A Sc atom occupying a Ge lattice site in beta-germanium(IV) nitride (#176) (1 in every 12 substituted) was studied in DFT-PBEsol, where its substitution energy E_sub equals -0.9 eV.
Within rMS-RPBEl, dizirconium silicide (Zr2Si) (#189) is found to have a mean density of states in a window of roughly ±0.2 eV centred on EF of 0.697 states/eV per atom.
Within vdW-DF, a neutral Ir antisite on the Sc site (next to 4 Al, 4 Ir and 6 Sc) in Al3 Ir1 Sc4 (#47) (simulation box of 32 atoms) is found to have a mean density of states in a window of roughly ±0.4 eV centred on EF of 0.477 states/eV per atom.
Within hybrid DFT (HSE06), Al5 Co1 Rh4 (#123) is found to have a mean density of states in a window of roughly ±0.2 eV centred on EF of 0.195 states/eV per atom, an electron spin polarization in an energy window around EF of 46.38 % and a largest local spin magnetic moment μ_spin of 1.285 μ_B.
A Si atom occupying a P lattice site in Mg1 O8 P2 Sn1 (#12) (1 in every 6 substituted) was studied in HSE12s, where its calculated ε(lowest unoccupied) − ε(highest occupied) equals 2.997 eV, its cell spin magnetic moment equals 1 μ_B and its largest local spin magnetic moment μ_spin equals 0.740 μ_B.
F6 Sn1 Sr1 (#71) was studied in mBEEF, where its calculated bandgap energy equals 6.5 eV.
Within PET-OMat-S+D3(BJ) (machine-learned potential), a Li atom occupying a Mg lattice site in Mg1 O6 Pd3 (#65) (1 in every 4 substituted) is found to have a substitution energy E_sub of 2.7 eV.
A neutral vacancy on the P sublattice (site 1 of 6) in Al4 As1 In3 P6 (#8) (supercell size: 42 atoms, reference: pure elements) was studied in DFT (r2SCAN) (remark: doubtful), where its energy of formation equals 3.6 eV.
Within DFT-PBEsol, the neutral C interstitial in Ag3 Ga3 Mg1 (#148) (supercell size: 28 atoms, reference: pure elements) is found to have an energy of formation of 2.1 eV.
Within rVV10, a freestanding sheet of Mo1 S2 Te2 Zr1 (#8) (2-layer) is found to have a cleavage energy of 0.5 J/m2.
Mg1 S2 Sc1 (#166) was studied in DFT-PBEsol, where its lowest optical-branch frequency at the BZ center (negative for an imaginary mode) equals 207.2 cm⁻¹.
Within hybrid DFT (HSE06), a (11-20)-oriented Ag1 Cu4 Pt2 surface (#160) (slab thickness = 5.4 Å) is found to have a mean density of states in a window of roughly ±0.2 eV centred on EF of 0.257 states/eV per atom.
Within PET-OMAD-S (machine-learned potential), a (110)-oriented Al2 Ir1 Ru3 Ta2 surface (#99) (slab thickness = 4.3 Å) is found to have a surface formation energy of 2.2 J/m2.
A Mg atom occupying a Na lattice site in Ba2 H6 Li1 Na1 (#123) (1 in every 4 substituted) was studied in hybrid DFT (HSE06) (remark: doubtful), where its cell spin magnetic moment equals 0.250 μ_B and its largest local spin magnetic moment μ_spin equals 0.006 μ_B.
Within hybrid DFT (HSE06), a S atom occupying a Se lattice site (site 2 of 2) in Al1 Ga1 Mg1 Se2 Te2 (#1) (dopant: S, 25%) is found to have a calculated largest gap near EF of 2.586 eV and a calculated ε(lowest unoccupied) − ε(highest occupied) of 2.586 eV.
Within rVV10, Ta substituting for Hf in Be17Hf2 (R-3m) (1 in 4) is found to have a substitution energy E_sub of 0.4 eV.
Within DFT-PBEsol, melilite-type Ba2CuGe2O7 is found to have a largest local spin magnetic moment μ_spin of 0.607 μ_B.
The (11-20) surface of TaVCrC2 (R3m) (4.5 Å film) was studied in hybrid DFT (HSE06) (remark: doubtful: it includes the strain energy of another functional's geometry), where its surface formation energy equals 3.2 J/m2.
Within DFT-PBEsol, a (11-20)-oriented Cu2 Ga2 Y1 Zr1 surface (#187) (slab thickness = 6.4 Å) is found to have a surface formation energy of 1.8 J/m2.
A neutral Ga antisite on the Mg site in Ag1 Ga8 Mg2 (#123) (simulation box of 33 atoms) was studied in DFT (r2SCAN), where its mean density of states in a window of roughly ±0.4 eV centred on EF equals 0.350 states/eV per atom.
Within hybrid DFT (HSE06), Ga5 Zr3 (#63) is found to have a mean density of states in a window of roughly ±0.4 eV centred on EF of 0.311 states/eV per atom.
Within MACE-MPA-0 (machine-learned potential), a (100)-oriented Ge1 Pt8 surface (#139) (slab thickness = 4.1 Å) is found to have a surface formation energy of 1.9 J/m2.
a (110)-oriented Al1 Mg1 Pd1 Pt1 surface (#216) (slab thickness = 4.4 Å) was studied in r2SCAN+SOC (remark: doubtful: it includes the strain energy of another functional's geometry), where its surface formation energy equals 1.3 J/m2.
Within hybrid DFT (HSE06), a (100)-oriented S1 Sc1 Se1 surface (#2) (slab thickness = 7.4 Å) is found to have a surface formation energy of 0.7 J/m2.